compound & symmetry & case & theory & remark & result \\
\hline
SrPbTi2O6 & P4mm & - & revPBE & doubtful & electron band mass 0.68 m0 \\
Zn2In2O5 & P63/mmc & - & SevenNet-0 (machine-learned potential) & - & ΔHf -1.48 eV/atom \\
GeP4Si2 & No. 11 & - & PBE+D3(BJ) & - & calculated bandgap 0.00 eV \\
Re3CuZn4 & Im-3m & - & PBEsol & - & near-Fermi-level density of states (DOS, window half-width ≈ 0.4 eV) 0.764 states/eV per atom \\
HfPtSe4 & No. 10 & - & rVV10 & - & compression modulus 38 GPa \\
Hf3Mn & No. 123 & - & PET-OMat-S (machine-learned potential) & without LO-TO splitting & highest-frequency Γ mode without LO–TO splitting 173 cm⁻¹ \\
8H-zinc sulphide & - & (0001)-plane biaxial strain: +2% & SevenNet-l3i5 (machine-learned potential) & - & E_strain 6.795 meV atom⁻¹; average in-plane stress (tensile positive) 2.606 GPa \\
Al3Cu4Ru3 & No. 6 & 2.5 GPa & r2SCAN & - & longest Cu–neighbour distance in the first coordination sphere 3.038 Å; (V − V0)/V0 -1.355 % \\